Within LDA, the point defect Ni_Co (6-fold site) in pentlandite nonacobalt octasulfide (1 out of 18) (remark: doubtful: it includes the strain energy of another functional's geometry) is found to have a substitution energy of 0.59 eV.
L10 CuNi was studied in LDA (remark: doubtful), where its density of states within about 0.2 eV of the Fermi level equals 1.071 states/eV per atom.
Within PBE, monoclinic ordered Na0.5Li1.5CO3 (C2/m) (remark: doubtful: it includes the strain energy of another functional's geometry) is found to have a formation energy of -1.76 eV/atom.
The (110) face of zinc-blende gallium(III) phosphide (5.8 Å slab) was studied in PBE, where its electron affinity equals 4.89 eV. Experiment gives the (110) surface of GaP (F-43m) an electron affinity of 3.45 eV (single crystal, (110) face, cleaved surface, approximate preliminary value, photoemission).